Calculations on an O atom (bonded to 2 In and 1 Zn; 3.36 Å from the defect) at an O vacancy holding two H (charge 0; as two H on metals; the missing O was bonded to 1 In and 3 Zn; nearest metals Zn at 1.8 Å, In at 1.8 Å, Zn at 2.2 Å, Zn at 2.7 Å and In at 3.2 Å) in amorphous In-Zn-O with In:Zn = 1:2 with r2SCAN (remark: such values missed their lab check; a learned potential made the glass) yield an oxygen-17 quadrupolar coupling C_Q of 4.92 MHz and an asymmetry parameter η of the electric field gradient tensor of 0.40.

With r2SCAN, we obtain for a Zn atom (bonded to 4 O; 1.90 Å from the defect) at an O vacancy holding one H (charge +1; as H on metal; the missing O was bonded to 4 Zn; nearest metals Zn at 1.9 Å, Zn at 2.0 Å, Zn at 2.1 Å, Zn at 3.1 Å and Zn at 3.1 Å) in amorphous In-Zn-O with In:Zn = 1:5 (remark: not checked against measurements; a learned potential made the glass; without the cell's charged background, about 0.2 eV higher per unit of positive charge; with the core hole its sign may differ) a Zn 1s BE shift (initial state only) vs. mean Zn BE of the defect-free film of 0.30 eV and an initial-state contribution to the Zn 1s binding energy shift, referenced to the same atom with no defect present of -0.03 eV.

Calculations on a recoil event initiated on the sulfur sublattice of WS₂ (2H phase, CN = 3 (W), 150-atom supercell, T = 0 K, r2SCAN+rVV10 lattice parameters, v₀ ∥ [-0.11 -0.89 1 -0.55], 104° from a bond axis, miss distance 1.1 Å to the S atom 4.7 Å ahead, single MD trajectory, 15.7 eV PKA) with HSE06 on r2SCAN geometries (remark: not checked against measurements) yield a total formation energy of the relaxed residual defects of 7.20 eV.

Calculations on an ordered monolayer of the phosphonic acid C6H2F5O3P (R-PO(OH)2 → RPO3H* + ½ H2, R = pentafluorophenyl) on bare Au(111) surface with optB88-vdW on rev-vdW-DF2 geometries (remark: this kind of calculation missed its lab check; without the herringbone reconstruction) yield a most favourable monolayer density in terms of energy per molecule (of 2.75, 3.43 and 3.92) of 3.92 molecules/nm².